{"compound": "ScAl", "space_group": "Pm-3m", "system": "vacancy-mediated migration of lanthanum, occupying the Sc lattice site, associated with a missing Sc atom", "method": "optB86b-vdW on r2SCAN geometries", "remark": "the same calculation in r2SCAN missed its lab check; the whole cell distorts, so it may depend on the cell's size; may not be converged with the cell's size; an upper bound", "activation energy for diffusion with a frozen-in vacancy concentration [eV]": 1.54}
{"compound": "CoSi2", "space_group": "Fm-3m", "system": "vacancy-mediated migration of scandium, begun from Sc on an Co site and an Co vacancy, lowest pair configuration with Sc relocated to an Si site", "method": "PBEsol on r2SCAN geometries", "remark": "the same calculation in r2SCAN missed its lab check", "activation energy for diffusion with a frozen-in vacancy concentration [eV]": 0.81}
{"compound": "VN", "space_group": "P-6m2", "system": "vacancy-mediated migration of tin, occupying the V lattice site, associated with a missing V atom", "method": "RPBE on r2SCAN geometries", "remark": "the same calculation in r2SCAN missed its lab check; a structure wasn't relaxed in its final electronic state", "activation energy for diffusion with a frozen-in vacancy concentration [eV]": 1.92}
{"compound": "Ru2Al3", "space_group": "I4/mmm", "system": "vacancy-mediated migration of nickel, occupying the Al lattice site, associated with a missing Al atom", "method": "PBEsol on r2SCAN geometries", "remark": "the same calculation in r2SCAN missed its lab check; an upper bound", "activation energy for diffusion with a frozen-in vacancy concentration [eV]": 0.77}
{"compound": "TiB2", "space_group": "P6/mmm", "system": "vacancy-mediated migration of calcium, occupying the Ti lattice site, associated with a missing Ti atom", "method": "r2SCAN", "remark": "this method missed its lab check; may not be converged with the cell's size", "activation energy for diffusion with a frozen-in vacancy concentration [eV]": 6.12}
{"compound": "AuAl2", "space_group": "Fm-3m", "system": "vacancy-mediated migration of iridium, occupying the Al lattice site, associated with a missing Al atom", "method": "r2SCAN", "remark": "this method missed its lab check", "activation energy for diffusion with a frozen-in vacancy concentration [eV]": 0.70}
{"compound": "Ta2N", "space_group": "P-31m", "system": "Cr migration by the vacancy mechanism, on Ta's site, paired with a vacancy of Ta", "method": "RPBE on r2SCAN geometries", "remark": "the same calculation in r2SCAN missed its lab check", "activation energy for diffusion with a frozen-in vacancy concentration [eV]": 2.55}
{"compound": "Pd2Si", "space_group": "P-62m", "system": "vacancy-mediated migration of tungsten, occupying the Pd lattice site, associated with a missing Pd atom", "method": "optB86b-vdW on r2SCAN geometries", "remark": "the same calculation in r2SCAN missed its lab check", "activation energy for diffusion with a frozen-in vacancy concentration [eV]": 1.32}
{"compound": "ZrSi2", "space_group": "Cmcm", "system": "Ca migration by the vacancy mechanism, on Si's site, paired with a vacancy of Si, axes c < a < b", "method": "r2SCAN", "remark": "this method missed its lab check", "activation energy for diffusion with a frozen-in vacancy concentration [eV]": 0.80}
{"compound": "RhSi", "space_group": "Pnma", "system": "Cd migration by the vacancy mechanism, on Si's site, paired with a vacancy of Si, axes b < a < c", "method": "RPBE on r2SCAN geometries", "remark": "the same calculation in r2SCAN missed its lab check", "activation energy for diffusion with a frozen-in vacancy concentration [eV]": 0.65}
{"compound": "RuSi", "space_group": "Pm-3m", "system": "vacancy-mediated migration of scandium, occupying the Ru lattice site, associated with a missing Ru atom", "method": "PBEsol on r2SCAN geometries", "remark": "the same calculation in r2SCAN missed its lab check; may not be converged with the cell's size; an upper bound", "activation energy for diffusion with a frozen-in vacancy concentration [eV]": 3.36}
{"compound": "RuAl", "space_group": "Pm-3m", "system": "vacancy-mediated migration of vanadium, occupying the Al lattice site, associated with a missing Al atom", "method": "PBEsol on r2SCAN geometries", "remark": "the same calculation in r2SCAN missed its lab check; a lower, disordered structure isn't counted; a lower path may be missing; the vacancy wasn't relaxed in its final electronic state", "activation energy for diffusion with a frozen-in vacancy concentration [eV]": 3.61}